compound & case & method & remark & result \\
\hline
gaseous Ge(hmds)⁻ & triplet, anion of: (bis(trimethylsilyl)amido)germanium & ωB97X-D3(BJ) & - & energy of zero-point vibrations 6.223 eV \\
gaseous MoI5⁺ & triplet, rearranged, cation of: molybdenum pentaiodide & ωB97X-D3(BJ) & a ground state's spin is unsure & energy of zero-point vibrations 0.109 eV; min. harmonic vib. freq. 24 cm^-1; largest harmonic wavenumber 326 cm^-1 \\
gaseous AlCpH & name: (cyclopentadienyl)hydridoaluminium & ωB97X-D3(BJ) & - & energy of zero-point vibrations 2.445 eV \\
gaseous SbH2Cl & name: chlorodihydridoantimony & ωB97X-D3(BJ) & - & energy of zero-point vibrations 0.407 eV \\
gaseous CoI(CO)⁺ & quartet, cation of: carbonyliodocobalt & ωB97X-D3(BJ) & a ground state's spin is unsure & energy of zero-point vibrations 0.222 eV; min. harmonic vib. freq. 45 cm^-1; largest harmonic wavenumber 2332 cm^-1 \\
gaseous SnCl4(NMe3)⁻ & doublet, anion of: tetrachloro(trimethylamine)tin & ωB97X-D3(BJ) & - & energy of zero-point vibrations 3.458 eV \\
gaseous Pt(CO)2(NCMe) & name: (acetonitrile)dicarbonylplatinum & ωB97X-D3(BJ) & - & energy of zero-point vibrations 1.706 eV \\
gaseous TaHCl & name: chlorohydridotantalum & ωB97X-D3(BJ) & a ground state's spin is unsure & energy of zero-point vibrations 0.157 eV \\
gaseous AlO2⁺ & singlet, rearranged, cation of: aluminium dioxide & ωB97X-D3(BJ) & a ground state's spin is unsure & energy of zero-point vibrations 0.154 eV \\
gaseous 1,3-C4F6⁻ & doublet, anion of: hexafluoro-1,3-butadiene & ωB97X-D3(BJ) & - & energy of zero-point vibrations 0.952 eV \\
gaseous AsO2I & name: iododioxoarsenic & ωB97X-D3(BJ) & - & energy of zero-point vibrations 0.190 eV \\
gaseous SnMe2Cl2 & name: dichlorodimethyltin & ωB97X-D3(BJ) & - & energy of zero-point vibrations 2.051 eV \\
gaseous Se(NMe2)2⁺ & doublet, cation of: bis(dimethylamido)selenium & ωB97X-D3(BJ) & - & energy of zero-point vibrations 4.508 eV \\
gaseous Sb(NH2) & name: amidoantimony & ωB97X-D3(BJ) & a ground state's spin is unsure & energy of zero-point vibrations 0.659 eV \\
gaseous Zr(MeCp)2Me & name: methylbis(methylcyclopentadienyl)zirconium & ωB97X-D3(BJ) & - & energy of zero-point vibrations 7.068 eV \\
gaseous HfMeCl⁺ & doublet, cation of: chloro(methyl)hafnium & ωB97X-D3(BJ) & - & energy of zero-point vibrations 0.947 eV; largest harmonic wavenumber 3125 cm^-1 \\